DFT results

Formula; Space group; Functional; Remark; Result
WPt2Cu; P4/mmm; EAM (force field); -; "C44 72.00 GPa; Voigt-Reuss-Hill Poisson ratio ν_VRH 0.382; longitudinal sound velocity vl (polycrystalline) 3.742 km s⁻¹; S-wave velocity of the polycrystalline material 1.633 km s⁻¹; θD from the mean sound velocity 223.9 K"
WIr2Cu; I4/mmm; PET-OMat-S (machine-learned potential); -; "C44 149.9 GPa; Voigt-Reuss-Hill Poisson ratio ν_VRH 0.313; longitudinal sound velocity vl (polycrystalline) 4.905 km s⁻¹; S-wave velocity of the polycrystalline material 2.561 km s⁻¹; θD from the mean sound velocity 351.8 K"
AgCd2InS4; I-42m; PET-MAD-S 1.6 (machine-learned potential); -; "C44 19.27 GPa; Voigt-Reuss-Hill Poisson ratio ν_VRH 0.394; longitudinal sound velocity vl (polycrystalline) 3.947 km s⁻¹; S-wave velocity of the polycrystalline material 1.649 km s⁻¹; θD from the mean sound velocity 190.0 K"
Sc3Ni2Zn; P4/mmm; MACE-MPA-0 (machine-learned potential); -; "C44 44.39 GPa; Voigt-Reuss-Hill Poisson ratio ν_VRH 0.287; longitudinal sound velocity vl (polycrystalline) 5.320 km s⁻¹; S-wave velocity of the polycrystalline material 2.909 km s⁻¹; θD from the mean sound velocity 376.9 K"
AgZn2GaS4; I-42m; SevenNet-0 (machine-learned potential); -; "C44 32.18 GPa; Voigt-Reuss-Hill Poisson ratio ν_VRH 0.335; longitudinal sound velocity vl (polycrystalline) 4.713 km s⁻¹; S-wave velocity of the polycrystalline material 2.350 km s⁻¹; θD from the mean sound velocity 283.7 K"
AuCu4; I4/m; EAM (force field); -; "C44 41.50 GPa; Voigt-Reuss-Hill Poisson ratio ν_VRH 0.413; longitudinal sound velocity vl (polycrystalline) 3.329 km s⁻¹; S-wave velocity of the polycrystalline material 1.282 km s⁻¹; θD from the mean sound velocity 184.4 K"
Sr3Se2Te; P-3m1; PET-OMat-S+D3(BJ) (machine-learned potential); -; "C44 36.15 GPa; Voigt-Reuss-Hill Poisson ratio ν_VRH 0.235; longitudinal sound velocity vl (polycrystalline) 4.037 km s⁻¹; S-wave velocity of the polycrystalline material 2.376 km s⁻¹; θD from the mean sound velocity 246.8 K"
SrCaNI; P63mc; PET-MAD-S 1.6 (machine-learned potential); -; "C44 27.97 GPa; Voigt-Reuss-Hill Poisson ratio ν_VRH 0.236; longitudinal sound velocity vl (polycrystalline) 4.500 km s⁻¹; S-wave velocity of the polycrystalline material 2.646 km s⁻¹; θD from the mean sound velocity 299.3 K"
MgTiAuCu; F-43m; rVV10; -; "C44 70.28 GPa; Voigt-Reuss-Hill Poisson ratio ν_VRH 0.332; longitudinal sound velocity vl (polycrystalline) 4.414 km s⁻¹; S-wave velocity of the polycrystalline material 2.215 km s⁻¹; θD from the mean sound velocity 290.9 K"
CdZn5Te6; R3m; PET-OMat-S+D3(BJ) (machine-learned potential); -; "C44 15.98 GPa; Voigt-Reuss-Hill Poisson ratio ν_VRH 0.325; longitudinal sound velocity vl (polycrystalline) 3.561 km s⁻¹; S-wave velocity of the polycrystalline material 1.812 km s⁻¹; θD from the mean sound velocity 196.3 K"
YPdGa2Al4; P4/mmm; MACE-MPA-0 (machine-learned potential); -; "C44 48.74 GPa; Voigt-Reuss-Hill Poisson ratio ν_VRH 0.305; longitudinal sound velocity vl (polycrystalline) 5.445 km s⁻¹; S-wave velocity of the polycrystalline material 2.882 km s⁻¹; θD from the mean sound velocity 362.6 K"
Mg2AgAlS4; I-42m; PET-OMAD-S (machine-learned potential); -; "C44 26.33 GPa; Voigt-Reuss-Hill Poisson ratio ν_VRH 0.356; longitudinal sound velocity vl (polycrystalline) 5.454 km s⁻¹; S-wave velocity of the polycrystalline material 2.582 km s⁻¹; θD from the mean sound velocity 310.5 K"
ordered Mg0.2Hg0.4Zn0.4Te; R3m; PET-MAD-S 1.6 (machine-learned potential); -; "C44 14.74 GPa; Voigt-Reuss-Hill Poisson ratio ν_VRH 0.321; longitudinal sound velocity vl (polycrystalline) 3.206 km s⁻¹; S-wave velocity of the polycrystalline material 1.647 km s⁻¹; θD from the mean sound velocity 172.5 K"
ordered In0.5Al1.5NAs; P3m1; PET-OMAD-S (machine-learned potential); -; "C44 25.53 GPa; Voigt-Reuss-Hill Poisson ratio ν_VRH 0.364; calculated Vickers hardness (empirical relation) 4.246 GPa; longitudinal sound velocity vl (polycrystalline) 5.439 km s⁻¹; S-wave velocity of the polycrystalline material 2.514 km s⁻¹; θD from the mean sound velocity 325.2 K"
BaRh2Sb2; I4/mmm; SevenNet-l3i5 (machine-learned potential); doubtful: it relaxed to a cell whose proportions differ from the given one's by over 8%; "C44 12.25 GPa; Voigt-Reuss-Hill Poisson ratio ν_VRH 0.396; longitudinal sound velocity vl (polycrystalline) 3.137 km s⁻¹; S-wave velocity of the polycrystalline material 1.301 km s⁻¹; θD from the mean sound velocity 150.1 K"
BaCdIn3; I-4m2; MACE-MPA-0 (machine-learned potential); -; "C44 12.57 GPa; Voigt-Reuss-Hill Poisson ratio ν_VRH 0.322; longitudinal sound velocity vl (polycrystalline) 2.777 km s⁻¹; S-wave velocity of the polycrystalline material 1.423 km s⁻¹; θD from the mean sound velocity 152.2 K"